thermal ALD of CuAl on Al/Cu-terminated η2-CuAl(001) (axes b < c < a) from Cu(hfac)2, then Al(CH3)3, then H2, doses: 10 Pa for 2 s then 100 Pa for 10 s then 100 Pa for 10 s, with 5 s purges, hfac: hexafluoroacetylacetonate; a mean-field microkinetic model on rev-vdW-DF2 (worse than guessing on published processes) (remark: this model missed its lab check; the precursor already loosens a ligand as it lands; the model has no sink for the precursor's carbon, so any that stays limits growth; saturation is unsure, as dense layers rebuild the surface; no growth of CuAl, with solid Al2O3 favoured; that may be false, as this functional puts deposition too far uphill); net Al GPC at 100 °C: 0.00 atoms/nm²; net Cu GPC at 100 °C: 0.00 atoms/nm²; net Al GPC at 200 °C: 0.00 atoms/nm²; net Cu GPC at 200 °C: 0.00 atoms/nm²
GaP (F-43m) with S on 1.56% of the P sites (3.9×10²⁰ cm⁻³), periodic array of neutral dopants, at the undoped r2SCAN lattice, no spin-orbit coupling; TASK on r2SCAN geometries (remark: the same calculation in HSE06 missed its lab check; the sampled k-points may miss some valleys); ε_F − ε_v: 2.496 eV; electron optical effective mass: 0.361 m_e; unscreened plasma frequency: 1.21 eV
N2 on the (100) surface of iridium; r2SCAN+rVV10//rev-vdW-DF2 (remark: the same calculation in rev-vdW-DF2 missed its lab check on binding energies); adsorption free energy in the harmonic approximation at 200 °C and 10 Pa: 0.28 eV; adsorption free energy in the harmonic approximation at 300 °C and 10 Pa: 0.50 eV; adsorption free energy in the harmonic approximation at 400 °C and 10 Pa: 0.71 eV
NH-terminated TiN(111) (1 ML of NH on the sites of the next N layer), surface Ti atom (bonded to 3 N, and to O and C of the adsorbate; 0.8 Å above the adsorbate-free surface's top heavy atom) beside intact adsorbed hexafluoroacetylacetone (enol), θ = 1.08 nm⁻²; PBEsol ΔSCF on r2SCAN+rVV10 geometries (remark: its lab check passed, but had no case like this; an idealized termination; its calibration, in a metal, may not carry over; a bond of the surface opens); Ti 2p3/2 core-level binding energy (CLBE, Fermi-level reference, aligned to one measured peak): 455.18 eV
polar o-phase (Pca21) Hf0.5Zr0.5O2(001) with RuAl(110) top and bottom contacts shorted together, 8 cation planes thick, ordered alloy, CsCl-type RuAl strained to fit the film, abrupt single-domain model, polarization counted from cubic fluorite, with 1 O added for each outermost cation at its top interface, at the bottom electrode; spin-polarized r2SCAN+rVV10 on geometries relaxed without spin (remark: the same calculation in r2SCAN+rVV10 missed its lab check; an electrode reconstructed; includes any change in the interface's bonding); electron barrier with polarization pointing away from the electrode minus that with it pointing toward the electrode: -0.14 eV
2H-molybdenum disulfide (P6_3/mmc, No. 194), nearest-neighbor H_{i}–Ta_{Mo} pair, 2H polytype, at the measured lattice, charge 0, C2v symmetry, atom: the defect's H, with 2 Mo and 1 Ta as neighbours; r2SCAN meta-GGA; largest eigenvalue of the on-site force-constant matrix (all other atoms held fixed): 9.01 eV/Å²; on-site force constant along the intermediate principal axis (all other atoms fixed): 8.64 eV/Å²; self-force constant along the softest principal axis with the rest of the lattice frozen: 1.85 eV/Å²; H − D isotopic difference in harmonic zero-point vibrational energy (ZPVE): 69 meV
a free-standing (101) film of 6 cation layers cut from anatase (I41/amd) TiO2, 2×1 cell, bare, doped with 2 N for O and 1 O vacancy per 39 Å² cell, dopants in the outermost cation layer; PBEsol on r2SCAN+rVV10 geometries (remark: the same calculation in r2SCAN+rVV10 missed its lab check); dopant E_seg vs. mid-film position (favorable if negative): -0.080 eV per N
monoclinic zirconia (P2_1/c, No. 14), Pd_{Zr}, charge -1, spin 1/2, about C1 symmetry, nucleus: O with 2 Zr at 2.00 to 2.08 Å and 1 Pd at 2.24 Å, 2.24 Å from the atom with the most spin; r2SCAN on HSE06 geometries (remark: in a test radical the isotropic part was over 25% off the all-electron value); isotropic part of the ¹⁷O hyperfine tensor: -92.2 MHz; electron–nuclear dipolar coupling constant T for ¹⁷O (A∥ = A_iso + 2T): -20.2 MHz
wz-AlN:Mg,Zr with 8.33% Mg and 8.33% Zr as percentages of all cation sites, +3% biaxially strained (0001) film, disorder represented by a single Al40Mg4Zr4N48 SQS, concerted polarization flip through the flat-layered hexagonal structure; r2SCAN+rVV10 (remark: this method missed its lab check; real films switch at far lower fields); homogeneous-switching coercive field from the path's steepest slope, forward: 15.9 MV/cm; intrinsic E_c from the steepest slope of the path (backward): 15.9 MV/cm
H_i in the interface region of Al2O3 on In-terminated InAs(001), 0.1 Å into the amorphous Al2O3 from interface 2, the lower cation-terminated (001) face of InAs against Al2O3, bonded to 1 O at charge +1, bonded to 1 O at charge -1; TASK (remark: one site in one model; shallow levels aren't counted; includes a wider rearrangement of the stack); stable charge state for E_F from E_V to E_C in InAs: 1 e
α-cristobalite SiO2(101) with 4.9 single silanols per nm², band of the Hf-O stretch of O bonded to C and Hf (mixed with the O-C stretch of CH3 bonded to O; 2 modes per cell) at the reacting site before the step O-Hf(OMe)3* + H2S → O-Hf(OMe)2(SH)* + MeOH (earlier: Hf(OMe)4 monomer binds at O-H and loses OMe as MeOH), 1.6 nm² cell; GGA-PBEsol (remark: not checked against measurements; less sure, as it couples to atoms that were held); infrared intensity I_⊥ (per cell, field perpendicular to the surface plane): 30 km/mol
4H-silicon carbide, substitutional vanadium impurity at the silicon site paired with carbon on the silicon site, 4H polytype, charge -1, spin 1, on the quasi-cubic site of Si and the quasi-cubic site of Si, about C1 symmetry, nucleus: Si with 4 C at 1.83 to 1.90 Å, 3.11 Å from the atom with the most spin; r2SCAN on HSE06 geometries (remark: the isotropic part lacks core polarization); ²⁹Si isotropic hyperfine coupling constant: -18.9 MHz; A_dip(²⁹Si) (A∥ = A_iso + 2A_dip): -0.89 MHz
interfacial V in the Mo(110)/SiO2(0001) coincidence interface (crystalline SiO2, α-quartz structure, O-terminated), substitution at the most compressed Mo site, coverage one solute per 1.19 nm², 17 and 6 surface cells matched, relative rotation 4.7°, SiO2 strained -0.9% and -4.3%; r2SCAN meta-GGA (remark: not checked against measurements; an idealized interface, with no sites tried inside the SiO2; the partner has distorted); segregation energy relative to a substitutional site in bulk Mo (negative = favorable segregation): -0.20 eV
gas-phase reaction SiF4 + PH3 → PH2SiF3 + HF; transition-state theory with Eckart tunneling on ωB97M-V//ωB97X-D3(BJ) (remark: this method missed its lab check on rates); log10 of the high-pressure-limit rate constant (cm³ molecule⁻¹ s⁻¹) at 100 °C: -46.0; log10 of the high-pressure-limit rate constant (cm³ molecule⁻¹ s⁻¹) at 200 °C: -39.0; log10 of the high-pressure-limit rate constant (cm³ molecule⁻¹ s⁻¹) at 300 °C: -34.4; log10 of the high-pressure-limit rate constant (cm³ molecule⁻¹ s⁻¹) at 400 °C: -31.1
indium gallium oxide (amorphous, 3 In per 1 Ga), O atom (bonded to 2 In and 1 Ga; 3.70 Å from the defect) at interstitial H (charge -1; as a hydroxyl; nearest metals Ga at 2.4 Å, In at 2.6 Å, In at 2.7 Å, In at 2.8 Å and In at 2.9 Å); HSE06 on r2SCAN geometries (remark: such values missed their lab check; a learned potential made the glass; metals trap two of the electrons, and in HSE06 such forms are almost never as stable as charge +1; includes a lasting rearrangement of the glass); C_Q (e²qQ/h) of ¹⁷O: 5.13 MHz
indium zinc oxide (amorphous, 1 In per 2 Zn), O atom (bonded to 1 In and 3 Zn; 2.30 Å from the defect) at interstitial H (charge -1; as H on metal; nearest metals In at 1.8 Å, Zn at 1.9 Å, Zn at 2.1 Å, In at 2.9 Å and In at 2.9 Å); HSE06 on r2SCAN geometries (remark: such values missed their lab check; a learned potential made the glass; usually not the lowest form at this charge); C_Q (e²qQ/h) of ¹⁷O: -3.11 MHz